First-principles data

At the ωB97M-V//r2SCAN+rVV10 level, the reaction Cl* + H* → HCl(g) (recombinative desorption; both atoms leave one Si atom) with both atoms from the first of two neighbouring top atoms that aren't dimerised (SiH-Cl and SiH-H) on otherwise H-saturated Si(001)-2×1 with in-plane strain ε∥ = −1.5% (surface supercell of 2.29 nm²) (remark: r2SCAN+rVV10 missed its lab check on barriers) shows an activation barrier of 2.93 eV and a reverse barrier (from the adsorbed products) of 0.62 eV. At the rev-vdW-DF2//r2SCAN+rVV10 level, the reaction O-H* + SiMe2Cl2 → O-SiMe2Cl* + HCl (SiMe2Cl2 = dichlorodimethylsilane) on methyl-functionalized amorphous SiO<sub>2</sub> (model of SiOCH) with 2.8 Si-CH<sub>3</sub>/nm² and 1.4 OH/nm² (supercell area of 1.45 nm²) (remark: r2SCAN+rVV10 missed its lab check on barriers; one patch of a glass that a learned potential made; the slab may have a lower form) shows an activation barrier (from the adsorbed state) of 1.10 eV and a transition-state energy (relative to the separated reactants) of 0.54 eV.